Calculated properties

When the reaction Mo(cyclo[C(CH2)CHCHCHCHCH])(PhMe)* → Mo(PhMe)* + cyclo[C(CH2)CHCHCHCHCH]* on Mo(110) precovered with 9.1 O per nm² (A = 1.75 nm²) is calculated with harmonic transition-state theory on r²SCAN+rVV10//rev-vdW-DF2 (remark: the same calculation in rev-vdW-DF2 missed its lab check on clean surfaces' barriers; the saddle has no imaginary mode on a rigid slab; the saddle is mainly another motion than the bond's breaking), the decadic logarithm of the forward rate coefficient in s⁻¹ at 200 °C is 8.2, the decadic logarithm of the forward rate coefficient in s⁻¹ at 300 °C is 9.0, the decadic logarithm of the forward rate coefficient in s⁻¹ at 400 °C is 9.5 and the lg(k<sub>rev</sub>/s⁻¹) at 300 °C, site-normalised, unit coverages is 2.4.